Computed values

With r2SCAN+rVV10, we obtain for CdMg3S4 (#166) an average volume per atom of 18 Å^3/atom. Calculations on the (110) face of pentaniobium trisilicide (Nb5Si3) (#140) with r2SCAN meta-GGA yield a surface energy σ of 2.6 J/m². Calculations on CsO2Y (#166) with r2SCAN+rVV10 yield a G of 49 GPa and a Young's modulus E of 125 GPa. With HSE06+D3, we obtain for Li2Sn2Te3 (#166) a magnetic moment per atom of 0.0 Bohr magnetons per atom.